Calculated properties

At the ωB97X-D3(BJ) level, gaseous IrFCl⁻ (triplet, anion of: chlorofluoroiridium) shows a zero-point energy of 0.070 eV.
According to r2SCAN, low-density amorphous InGaZnO4 (5.53 g/cm³) with one O atom replaced by N (O site, host d(O–In) = 2.13, 2.16, 2.22, 2.34 Å, EF = E_CBM, μ = ½E(N2) and ½E(O2)) (remark: a learned potential made the glass; not checked against measurements, and a related check on crystals missed; one site in one model) has a formation energy at charge +1 of 5.47 eV and a formation energy at charge -1 of 4.03 eV.
According to rev-vdW-DF2, W3 supported on 4H-SiC(0001) with one H bonded to every surface Si atom (lowest-energy configuration found, surface reaction allowed) (remark: the same calculation in r2SCAN+rVV10 missed its lab check; it reacts with the surface, and a lower structure may well be missing) has an energy gain per atom on clustering of isolated adatoms (positive if clustering is favorable) of 2.14 eV, a formation energy per atom with respect to bulk metal of 3.26 eV and a mean adsorption energy per atom relative to free atoms (positive = exothermic) of 5.47 eV.
At the r2SCAN (VASP) level, Mg on Al's site at the intrinsic stacking fault on (111) in AlSb in F-43m (charge -1) shows a Bader charge on Mg at the site closest to the fault plane of 1.5 e, a closest magnesium–antimony contact at the position nearest the plane of the fault of 2.766 Å, a distance of the Mg atom from its nominal position when occupying the site nearest the fault plane of 0.01 Å, a Bader charge on Mg in the bulk-like region far from the fault of 1.5 e, a smallest magnesium–antimony separation well away from the fault of 2.755 Å and an off-center displacement of Mg far from the fault of 0.00 Å.
At the RPA@PBEsol//r2SCAN+rVV10 level, GaMe3 adsorbed on bare anatase TiO2(101) (coverage 0.86 per nm², intact) (remark: not checked against measurements) shows an adsorption energy E_ads (negative = exothermic) of -0.86 eV.
At the HSE06-D3(BJ)//r2SCAN+rVV10 level, the reaction O-H* + SiH2(NEt2)2 → O-SiH2(NEt2)* + HNEt2 (first ligand exchange) on Si(100) (2×1) dimer surface, one OH and one H per dimer, OH on the same-side atom of successive dimers (in-plane supercell area 1.18 nm²) (remark: r2SCAN+rVV10 missed its lab check on barriers) shows an effective energy barrier including the desorption step (largest climb from any state to any later state) of 0.51 eV.
At the ωB97M-V//ωB97X-D3(BJ) level, the gas-phase reaction HfCl4 + cyclo[OSiH2OSiH2OSiH2OSiH2] → Hf(OSiH2OSiH2OSiH2OSiH2Cl)Cl3 (second reactant: a molecular model of a siloxane ring of four Si; surface modeled: silica) (remark: another of the model's groups binds in the highest saddle, which may lie too low) shows an Eckart tunneling correction factor for the highest transition state at 100 °C of 1, an Eckart tunneling correction factor for the highest transition state at 200 °C of 1, an Eckart tunneling correction factor for the highest transition state at 300 °C of 1 and an Eckart tunneling correction factor for the highest transition state at 400 °C of 1.
According to r2SCAN+rVV10, the reaction Si-CH3 + H2 → Si-H + CH4 of one molecule with one Si-CH3 bond in a-SiCN:H with 39 at.% H (modeled as Si36N22C28H54) (TS structure, single representative site, starting from Si-C length 1.87 Å, attacked Si coordination 2 N + 2 C, leaving C coordination 3 H + 1 Si, angles at C of 107, 111 and 115 deg to the bond) (remark: the glass is a bond-switching model; other bonds change too) has a Bader effective charge of the Si being attacked of 2.92 e, a net atomic charge of the leaving C from Bader analysis of -0.44 e, an AIM charge on the attacking hydrogen atom from the reactant molecule of -0.44 e and a partial charge (Bader) on the transferred H of 0.09 e.
According to one-shot HSE06 on r2SCAN+rVV10 orbitals and geometries, a substrate-free HfO2 film with a thickness of 8 cation layers, cut parallel to the (101) plane of the polar Pca21 crystal (top and bottom surfaces each with 3 adsorbed HF per 36 Å² cell, polar direction c) (remark: not checked against measurements; it may have no barrier to the lower form; sensitive to the arrangement of H; only metastable; the k-mesh can miss a band edge) has an electron affinity (EA) based on the bulk conduction band edge, on the face with positive polarisation charge of 1.14 eV and an electron affinity (EA) based on the bulk conduction band edge, on the face with negative polarisation charge of 3.20 eV.
At the scalar-relativistic CCSD(T) level, the B + Ca system (two neutral atoms in free space) (lowest state identified, atoms colliding head-on, vs. initial relative kinetic energy) (remark: not checked against measurements) shows a closest-approach distance at 1000 eV of 0.3023 Å and a closest-approach distance at 3000 eV of 0.1758 Å.
According to transition-state theory on RPBE//r2SCAN+rVV10, the ligand transfer O* + COCl2 → O-COCl* + Cl*, which hands Cl to a top Mo atom (originally bonded to 6 O) on bare α-MoO3(010) (1.29 nm² cell) (remark: not checked against measurements; the slab may be too thin) has a log10 of the rate of passing over the activation barrier in s⁻¹ per available site, gas reactant at 1 Torr, 150 °C of -29.0, a log10 of the rate of passing over the activation barrier in s⁻¹ per available site, gas reactant at 1 Torr, 250 °C of -23.3 and a log10 of the rate of passing over the activation barrier in s⁻¹ per available site, gas reactant at 1 Torr, 350 °C of -19.3.
At the rev-vdW-DF2 level, MoO(OH)Br2* dissociation to MoO2Br2* + H* at the (111) surface of molybdenum (remark: this method missed its lab check; only an estimate, as no saddle converged) shows a barrier height from the adsorbed reactant to the transition state of 0.54 eV.
At the PBE0-D3(BJ)//ωB97X-D3(BJ) level, the gas-phase dissociative electron attachment e⁻ + MoO2F → MoOF + O⁻ (remark: not checked against measurements) shows a minimum energy thermochemically required for the reaction at 0 K of 4.68 eV.
According to r2SCAN, GaAs in F-43m (under a constant hydrostatic tension of 2 GPa, in shear on (111) along [11-2], other stresses relaxed, stress and strain counted from the hydrostatic state) has a relative change in shear-plane spacing at 42% shear strain of -1.0 %, a relative change in shear-plane spacing at 45.5% shear strain of -1.5 %, a relative change in shear-plane spacing at 49% shear strain of -1.9 % and a relative change in shear-plane spacing at 52.5% shear strain of -2.2 %.
According to RPBE//rev-vdW-DF2, the reaction Rh(hfac)(CO)2* → Rh(hfac)(CO)* + CO* on Rh(111) (hfac: hexafluoroacetylacetonate) has a barrier height from the adsorbed reactant to the transition state of 0.27 eV and an apparent activation barrier, referenced to the gas-phase reactant of -0.14 eV.
At the LC-ωPBE-D3(BJ)/SMD//B3LYP-D4 level, the aqueous oxidation of the Si-H bond of Si(OSiH3)(SiH3)(OH)-H (a cluster model of silicon with oxygen) by HO2⁻ (stepwise oxidation mechanism, 3 additional explicit waters, etchant concentration 1 mol/L) (remark: this method missed its lab check) shows a G_rel of the reactant complex (RC) at 25 °C, with the infinitely separated reactants set to zero of -15.8 kJ/mol, a first transition-state free energy referenced to the reactants at infinite separation (silicon–oxygen bond formation, 25 °C) of 27.0 kJ/mol, a ΔG of the adduct intermediate with respect to the separate reactants at 25 °C of -0.4 kJ/mol, a Gibbs free energy of TS2 (H–O bond formation, Si–H and O–O bond cleavage) relative to the separated reactants at 25 °C of 64.4 kJ/mol and a relative free energy of the product complex (PC) at 25 °C, with the sum of the isolated reactants set to zero of -460.2 kJ/mol.
According to rev-vdW-DF2, the reaction IrO(Cp)* → IrO* + (Cp)* on Ir(111) (remark: this method missed its lab check) has a barrier height from the adsorbed reactant to the transition state of 0.51 eV.
At the PBEsol ΔSCF on r2SCAN+rVV10 geometries level, a Si atom (bonded to O and 3 C) of intact adsorbed SiMe3(OEt) on bare TiN(100) surface (adsorbate coverage of 0.86 per nm²) (remark: not checked against measurements; the hole is probably overscreened in this small cell) shows a core-level Si 2p3/2 binding-energy shift (relative to Si bonded to O and 3 C in gaseous SiMe3(OEt), after adding the adsorbate-free surface's work function) of -0.69 eV.
According to DLPNO-CCSD(T)/CBS//B3LYP-D4 plus ωB97M-V/SMD solvation, the cleavage of the Si–O bond by aqueous F⁻ in the Si(OH)F2-OSiH3 cluster model of SiO2 (1 further explicit water, etchant at 1 mol/L, associative path) (remark: this method missed its lab check; with so few waters the separated reactants lie too high, so the etchant seems too reactive) has a G_rel of the reactant complex (RC) at 25 °C, with the infinitely separated reactants set to zero of -23.9 kJ/mol, a first transition-state free energy referenced to the reactants at infinite separation (silicon–fluorine bond formation, 25 °C) of -7.0 kJ/mol, a ΔG of the adduct intermediate with respect to the separate reactants at 25 °C of -56.5 kJ/mol, a G(TS2) − G(separated reactants) for Si–O bond breaking with H transfer at 25 °C of 22.5 kJ/mol and a relative free energy of the product complex (PC) at 25 °C, with the sum of the isolated reactants set to zero of -46.6 kJ/mol.
At the LC-ωPBE-D3(BJ)/SMD//B3LYP-D4 level, aqueous-phase Al–O bond breaking by the H2PO4⁻ anion in aluminum silicate modeled by the Al(OH)2(H2O)-OSi(OH)3 cluster (3 additional explicit H₂O, etchant at 1 mol L⁻¹, path starting with binding of the new group at the metal center) (remark: this method missed its lab check; includes the metal's uptake of water; the metal may hold too few waters; forms with a further bridge, which can be much lower, were left out) shows a G_rel of the reactant complex (RC) at 25 °C, with the infinitely separated reactants set to zero of -27.8 kJ/mol, a free energy of TS1 (Al–O formation with H transfer) relative to the isolated reactants at 25 °C of -3.5 kJ/mol, a relative free energy ΔG of IM1 at 25 °C (bond still intact, new ligand other than water at the metal centre, separated reactants taken as zero) of -58.6 kJ/mol, a Gibbs free energy change at 25 °C from the separated reactants to the second intermediate, with the bond intact and a new non-water ligand on the metal center of -24.5 kJ/mol, a ΔG‡ for Al-O bond cleavage via TS3 measured from the separated reactants at 25 °C of -15.1 kJ/mol and a relative free energy of the product complex (PC) at 25 °C, with the sum of the isolated reactants set to zero of -40.4 kJ/mol.
At the PBEsol level, non-polar orthorhombic (Pbcn) HfO2 with Ce on 6.25% of the cation sites (clamped to the polar phase's (111) plane at +2% biaxial strain, in its own lowest orientation, one quasi-random Hf30Ce2O64 cell) (remark: not checked against measurements) shows a ΔE relative to the polar Pca2_1 film of 46.4 meV per formula unit.
According to RPBE//r2SCAN+rVV10, the reaction GeCl2(g) + Cl* → GeCl3* (insertion in a surface bond) at a surface Ge atom next to Ge on (2×1) phase of Cl-covered Si(001) (in-plane supercell area 2.36 nm²) (remark: not checked against measurements) has an adsorption energy of the reactant before it reacts (negative values mean binding) of 0.11 eV and an energy change on going from the separated reactants to the product of 0.68 eV.
At the PBEsol level, h-BN-like ZnO with 58.3% Mg substitution on the cation sublattice, layers constrained to be planar (relaxed lattice parameters and positions (zero stress), one Mg28Zn20O48 SQS, no configurational averaging) (remark: the same calculation in HSE06 missed its lab check) shows a calculated energy gap (counting any defect levels) of 1.79 eV.
According to scalar-relativistic ωB97M-V, an isolated pair of neutral Zn and Kr atoms (lowest electronic state found, relative to the separate atoms) (remark: not checked against measurements) has an interatomic potential at 2 Å of 3.274 eV, an interatomic potential at 2.2 Å of 1.870 eV, an interatomic potential at 2.4 Å of 1.086 eV, an interatomic potential at 2.6 Å of 0.626 eV, an interatomic potential at 2.8 Å of 0.350 eV and an interatomic potential at 3 Å of 0.186 eV.